Computed values

Formula, Space group, Functional, Calculated E_g [eV]
cubic SrPtGe (strontium platinum germanide), "P213, No. 198", DFT-r2SCAN, 0.00
AuCu3-type MgPd3, -, DFT-r2SCAN, 0.00